Simulation summary

When HfCrSi (hafnium chromium silicide) [Pnma] is calculated with DFT-r2SCAN, the formation energy is -0.6 eV/atom.
When wolframite-type MgWO4 [P2/c] is calculated with AMSET without the carriers' screening of phonons (r2SCAN's bands fitted to HSE06's, with spin-orbit coupling), the hole mobility at 900 K (AMSET) is 0.0 cm²/Vs, the AMSET-calculated p-type power factor maximized over carrier concentration at 900 K is 2.6 μW/(cm K²), the AMSET-predicted Seebeck coefficient α at n_h = 10¹⁹ cm⁻³ and T = 900 K is 642 uV/K, the dimensionless figure of merit at 900 K, optimized over hole concentration, for an assumed phonon thermal conductivity is 0.23, the AMSET hole mobility along the second-best axis at 900 K is 0.0 cm²/Vs and the inverse hole lifetime due to polar phonons in the impurity-free crystal at 900 K is 980.3 per ps.
When Hg4In5Te (mercury indium telluride) [C2/m] is calculated with r2SCAN+rVV10, the product of bulk resistivity and electron mean free path is 13.5 10⁻¹⁶ Ω m², the resistivity × electron MFP, best axis is 12.2 10⁻¹⁶ Ω m², the resistivity scaling figure of merit ρ_0 × λ (worst axis) is 16.9 10⁻¹⁶ Ω m² and the spin polarization P of the electric current (P < 0 for minority spin) is 0.00 %.
We ran r2SCAN+rVV10 on the Cd3TeSe2 (001) surface [Fdd2] and found that its surface energy σ is 0.5 J/m2.
When Cu2HgSnTe3Se [Cm] is calculated with Meep, on r2SCAN+rVV10, the extinction ratio of the wire-grid polariser at a wavelength of 365 nm is 25.8 dB and the transmittance of the wire-grid polariser at a wavelength of 365 nm is 66 %.
When B1 yttrium arsenide is calculated with phonons alone in PBEsol, at 300 K, the electronic mean free path ℓ at T = 300 K is 27.6 nm.
We ran DFT-HSE06 on PtN2 [Pa-3] and found that its calculated band-gap energy is 2.5 eV.
When Na3HgF7 (sodium mercury fluoride) [P1] is calculated with DFT-r2SCAN, the crystal density is 3.54 g/cm³, the formation energy ΔE_cp relative to the most competing phases is 71 meV/atom and the cohesive energy (E_coh) is 2.94 eV/atom.